Simulation summary

HgCdSSe (11$\bar{2}$0) [P3m1] (8.5 Å thin film) was studied in HSE06, where its theoretical smallest direct gap equals 2.076 eV.

Within r2SCAN, Cu$_{2}$NiCo$_{2}$ (10$\bar{1}$1) [R$\bar{3}$m] (6.4 Å thin film) is found to have a mean distance to the nearest neighbour of 2.415 Å, a distance between the film's outermost nuclei of 5.679 Å and a shortest distance between two atoms of 2.365 Å.